Calculations on an O-site vacancy next to S on the O site in monoclinic hafnium oxide [P2_1/c, no. 14] (charge +2, on the O site with 3 Hf at 2.04 to 2.14 Å) with DFT-r2SCAN (remark: such values missed their lab check, which had only other elements; the frozen core may make Hf's shifts 10 to 20% too large) yield a defect-induced change in the 4f binding energy of one hafnium atom 2.0 Å from the center of the defect (initial-state model, relative to the perfect crystal) of 0.52 eV, an initial-state chemical shift of the hafnium 4f binding energy, referenced to the perfect host, for the atom with the 3rd highest value among 3 distinct kinds located 2.7 Å from the centre of the defect of 0.46 eV, an initial-state Hf 4f core-level binding energy shift relative to the pristine crystal for an atom 2.7 Å from the defect center (2nd highest value among 3 inequivalent site types at that distance) of 0.55 eV, an initial-state ΔE_B(Hf 4f), defective minus perfect crystal, for a single atom 2.7 Å from the defect centre (highest signed value of 3 site types there) of 0.70 eV and a defect-induced change in the 4f binding energy of one hafnium atom 3.6 Å from the center of the defect (initial-state model, relative to the perfect crystal) of 0.54 eV.
With DFT-r2SCAN, we obtain for F on the O site in HfZrO4 (HZO) [Pc, no. 7] (polar orthorhombic phase, Hf and Zr in alternate (001) planes, charge +1, on the O site with 2 Hf at 2.04 to 2.13 Å and 1 Zr at 2.17 Å) (remark: such values missed their lab check, which had only other elements; the frozen core may make Hf's shifts 10 to 20% too large) a defect-induced change in the 4f binding energy of one hafnium atom 2.1 Å from the center of the defect (initial-state model, relative to the perfect crystal) of 0.39 eV and a defect-induced change in the 4f binding energy of one hafnium atom 2.3 Å from the center of the defect (initial-state model, relative to the perfect crystal) of 0.27 eV.
With DFT-r2SCAN, we obtain for a Hf-site vacancy in HfSiO4 (hafnium silicate) [I4_1/amd, no. 141] (charge -4) (remark: such values missed their lab check, which had only other elements; the frozen core may make Hf's shifts 10 to 20% too large) an initial-state Hf 4f core-level shift (CLS) in binding energy vs. pristine bulk, mean over 4 atoms 3.5 Å from the defect centre of -1.55 eV.